Calculated properties

r2SCAN gives CuMg2Zn3 (R-3m) a mean net atomic charge of Mg from Bader analysis of 1.56 e, a mean net atomic charge of Cu from Bader analysis of -0.92 e and a mean net atomic charge of Zn from Bader analysis of -0.73 e.
r²SCAN+U predicts that Co2O9Sr3W (C2/m) has a mean net atomic charge of Sr from Bader analysis of 1.64 e, a mean net atomic charge of Co from Bader analysis of 1.73 e, a mean net atomic charge of W from Bader analysis of 3.17 e and a mean net atomic charge of O from Bader analysis of -1.28 e.